When an In$_{0.3125}$Ga$_{0.6875}$As$_{0.6875}$Sb$_{0.3125}$/AlAsSb (Sb content 81.25%) heterostructure, pseudomorphic on InP(001) is calculated with HSE06+SOC, the electron barrier from the first layer into the second is 0.628 eV, the hole barrier from the first layer into the second is 0.092 eV, the theoretical first layer's gap is 0.478 eV and the theoretical second layer's gap is 1.197 eV.
When an AlGaN (Al content 18.75%)/AlGaN (Al content 87.5%) heterostructure, pseudomorphic on AlN(0001) is calculated with HSE06+SOC, the electron barrier from the first layer into the second is 0.945 eV, the theoretical first layer's gap is 3.693 eV and the theoretical second layer's gap is 5.327 eV.
We ran HSE06+SOC on a SiGe (Ge content 21.875%)/SiGe (Ge content 6.25%) heterostructure, pseudomorphic on Si$_{0.75}$Ge$_{0.25}$(001) and found that its electron barrier from the first layer into the second is -0.134 eV, its hole barrier from the first layer into the second is 0.088 eV, its theoretical first layer's gap is 1.023 eV and its theoretical second layer's gap is 0.978 eV.
When Si0.71875Ge0.25Sn0.03125/Si0.5Ge0.5 on Si0.5Ge0.5(001) is calculated with HSE06+SOC, the electron barrier from the first layer into the second is 0.165 eV, the hole barrier from the first layer into the second is -0.113 eV, the theoretical first layer's gap is 0.917 eV and the theoretical second layer's gap is 0.968 eV.